Computed values

At the r2SCAN with semicore states level, an O atom (bonded to 2 In and 2 Ga at 1.97 to 2.19 Å) in amorphous In-Ga-O with In:Ga = 2:1 (pristine, quenched model 5) (remark: such values missed their lab check; a learned potential made the glass) shows a ¹⁷O quadrupole coupling C_Q (eQV_zz/h) of 3.01 MHz. According to HSE06 on r2SCAN geometries, an O atom (bonded to 1 In and 2 Ga; 2.76 Å from the defect) at an O vacancy (charge 0; the missing O was bonded to 3 Ga; nearest metals Ga at 1.5 Å, Ga at 1.6 Å, Ga at 2.3 Å, In at 3.5 Å and Ga at 3.7 Å) in amorphous In-Ga-O with In:Ga = 1:5 (remark: such values missed their lab check; a learned potential made the glass) has a ¹⁷O quadrupole coupling C_Q (eQV_zz/h) of 5.42 MHz. At the r2SCAN level, an O atom (bonded to 4 Zn; 2.49 Å from the defect) at an O vacancy holding two H (charge 0; as two H on metals; the missing O was bonded to 4 Zn; nearest metals Zn at 1.9 Å, Zn at 1.9 Å, Zn at 2.3 Å, Zn at 2.4 Å and Zn at 3.1 Å) in amorphous In-Zn oxide (In:Zn = 1:5) (remark: such values missed their lab check; a learned potential made the glass) shows a ¹⁷O quadrupole coupling C_Q (eQV_zz/h) of 2.87 MHz and an electric-field-gradient (EFG) asymmetry η of 0.71. At the r2SCAN level, an O atom (of a hydroxyl; neighbours Zn at 2.03 Å (which has 4 O), Zn at 2.11 Å (3 O), Zn at 2.16 Å (4 O); H at 0.969 Å; 0.97 Å from the defect) at interstitial H (charge -1; as a hydroxyl; nearest metals Zn at 2.4 Å, Zn at 2.4 Å, Zn at 2.7 Å, Zn at 2.8 Å and Zn at 2.9 Å) in amorphous In-Zn oxide (In:Zn = 1:3) (remark: such values missed their lab check; a learned potential made the glass; it may ionize in a larger cell; metals trap two of the electrons, and in HSE06 such forms are almost never as stable as charge +1; includes a lasting rearrangement of the glass) shows a ¹⁷O quadrupole coupling C_Q (eQV_zz/h) of -6.89 MHz and an electric-field-gradient (EFG) asymmetry η of 0.55.